Calculated properties

## CeTcPO in P4/nmm
r2SCAN results
volume per atom: 16.4 Å^3/atom